compound  space group  functional  result
KNpH2Br8  P-1  r²SCAN+rVV10  average net Bader charge per K atom 0.87 e; average net Bader charge per Np atom 2.14 e; average net Bader charge per H atom 0.20 e; average net Bader charge per Br atom -0.43 e
VP4O12  Pbcn  r²SCAN+U  net magnetization 0.06 Bohr magnetons per atom